Calculated properties

K2AgCoF6 [Fm-3m, No. 225]; DFT (PBE); magnetic moment 0.35 μB/atom
NdOI [P4/nmm, No. 129]; LDA (VWN); magnetic moment 1.00 μB/atom
WVSe4, two-dimensional crystal; vdW-DF-C09; magnetic moment 0.12 μB/atom
Ir2Co3Al5 [P-6m2, No. 187]; DFT-LDA; magnetic moment 0.28 μB/atom